Crystal  System  Theory  Bond distance R(Cl–Nb) [Å]  Δz above the uppermost heavy atom of the adsorbate-free surface [Å]
Ir(111) (clean surface)  Cl atom (bonded to Nb) of intact adsorbed NbCl5, coverage 0.98 per nm²  r2SCAN+rVV10  2.34  4.5